rhombohedral SbI3 in R-3, Sb vacancy / r2SCAN+rVV10 with HSE06 band edges (remark: further charges may be stable) / PL band width W(300 K) for electron capture by the -2 state 0.47 eV
Mg3SeS2 in Immm, interstitial Mg / r2SCAN with HSE06 band edges (remark: further charges may be stable) / emission linewidth at 300 K for hole capture by the +1 charge state 0.51 eV
Ba4MgSi2N6 in Fddd, Al on Si's site / r2SCAN with HSE06 band edges (remark: further charges may be stable) / PL band width W(300 K) for electron capture by the 0 state 0.50 eV
SnHf₃Sr₄O₁₂ in P-1, triclinic, missing O atom, 2i Wyckoff site with reduced coordinates (0.43, 0.51, 0.75) / r2SCAN with HSE06 band edges (remark: further charges may be stable) / emission linewidth at 300 K for hole capture by the 0 charge state 0.68 eV